compound  space group  system  functional  result
C14H10  P21  at 4 GPa  r2SCAN+D3(BJ)  distance from H to its farthest first-shell neighbor 1.083 Å; relative volume variation -16.71 %
C3H5N9  #2  pressurized to 3 GPa  r2SCAN+D3(BJ)  distance from H to its farthest first-shell neighbor 1.090 Å; relative volume variation -12.55 %
C16H4Cl4N4  #2  (010)-plane biaxial strain: -0.5%  r2SCAN+D3(BJ)  distance from H to its farthest first-shell neighbor 1.082 Å
C6H8O2  #15  pressurized to 4 GPa  r2SCAN+D3(BJ)  distance from H to its farthest first-shell neighbor 1.087 Å; relative volume variation -16.69 %
C5H10N10O2  #2  pressurized to 1 GPa  HSE06+D3  distance from H to its farthest first-shell neighbor 1.092 Å; relative volume variation -7.126 %
C6H8N10O10  #2  -  HSE06+D3  distance from H to its farthest first-shell neighbor 1.028 Å
C5H7N11O6  #2  pressurized to 1 GPa  rVV10  distance from H to its farthest first-shell neighbor 1.082 Å; relative volume variation -4.926 %
C7H4NiO2S7  #15  pressurized to 1 GPa  r2SCAN+D3(BJ)  distance from H to its farthest first-shell neighbor 1.091 Å; relative volume variation -6.063 %
C10H2Cl2O2S2  P21/c  at 2 GPa  r2SCAN+D3(BJ)  distance from H to its farthest first-shell neighbor 1.078 Å; relative volume variation -10.28 %
C4H12I4N2  #2  -  r2SCAN  distance from H to its farthest first-shell neighbor 1.091 Å
La4HF3Cl8  #44  -  HSE06+D3  distance from H to its farthest first-shell neighbor 2.387 Å
C8H8N4O2  #14  pressurized to 2 GPa  HSE06+D3  distance from H to its farthest first-shell neighbor 1.092 Å; relative volume variation -9.099 %
C34H30N4S2  #2  pressurized to 4 GPa  r2SCAN+D3(BJ)  distance from H to its farthest first-shell neighbor 1.093 Å; relative volume variation -17.30 %
C8H18N2O4  #12  pressurized to 4.5 GPa  r2SCAN+D3(BJ)  distance from H to its farthest first-shell neighbor 1.089 Å; relative volume variation -15.70 %
C10H4Cl2N2S  #2  pressurized to 6 GPa  HSE06+D3  distance from H to its farthest first-shell neighbor 1.080 Å; relative volume variation -22.40 %
C7H6ClNO2  P-1  at 3 GPa  HSE06+D3  distance from H to its farthest first-shell neighbor 1.086 Å; relative volume variation -14.34 %
C14H10Cl4FeO2S7  #2  -  r2SCAN+D3(BJ)  distance from H to its farthest first-shell neighbor 1.093 Å
C4H4N8  #14  pressurized to 0.5 GPa  HSE06+D3  distance from H to its farthest first-shell neighbor 1.077 Å; relative volume variation -3.268 %
C4H6I2N2Zn  Cmcm  at 1 GPa  r2SCAN+D3(BJ)  distance from H to its farthest first-shell neighbor 1.090 Å; relative volume variation -8.330 %
C15H15N3O2  P-1  at 1 GPa  rVV10  distance from H to its farthest first-shell neighbor 1.101 Å; relative volume variation -5.968 %
naphthalene (C10H8)  -  pressurized to 1 GPa  HSE06+D3  distance from H to its farthest first-shell neighbor 1.084 Å; relative volume variation -7.278 %
C16H11BrO  P21/c  at 2 GPa  HSE06+D3  distance from H to its farthest first-shell neighbor 1.094 Å; relative volume variation -11.90 %
C4H12Ag2N4O8Pt  #14  pressurized to 0.5 GPa  HSE06+D3  distance from H to its farthest first-shell neighbor 1.020 Å; relative volume variation -2.981 %